orthorhombic BH4Li by HSEsol => formation energy -0.37 eV atom⁻¹ [experiment: formation enthalpy -184 kJ/mol, or -0.318 eV/atom (298 K)]
TeZn by revPBE => formation energy -0.50 eV atom⁻¹ [experiment: formation enthalpy -117.57 kJ/mol]